DFT results

Within HSE12, Sc6Co4NiPd (I4/mmm) is found to have a magnetic moment per atom of 0.15 Bohr magnetons per atom.

Ca2Cu2AsSb (P-6m2) (+2.4% biaxial strain in the (10-10) plane, other dimensions held) was studied in MS-PBEl, where its DOS near EF (about ±0.2 eV) equals 0.169 states/eV per atom, its E_strain equals 7.637 meV/atom and its average in-plane stress (tensile positive) equals 2.876 GPa.

ScZrCuZn (P4mm) (on the lattice of ScZrAuZn) was studied in r2SCAN, where its calculated energy band gap equals 0.00 eV.

W4Se5STe2 (Cm) was studied in r2SCAN+rVV10, where its mass density equals 9.032 g/cc, its average nearest-neighbor distance equals 2.532 Å, its a-axis lattice constant equals 27.61 Å, its length of lattice vector b equals 3.338 Å, its lattice parameter c equals 5.768 Å and its β (conventional cell) equals 101.3 deg.

Within M06-SX, Ca2AgInSe4 (I-42m) is found to have a calculated minimum direct band gap of 2.509 eV.

Within PBEsol+SOC, iron diarsenide (I4/mcm) is found to have a DOS near EF (about ±0.2 eV) of 0.620 states/eV per atom.

Within PBEsol, V4SiSe8 (F-43m) is found to have a cell volume per atom of 19.0 Å³/atom.

Within PBEsol, dimolybdenum nitride (P-31m) (on the lattice of V2N) is found to have a DOS near EF (about ±0.2 eV) of 0.564 states/eV per atom.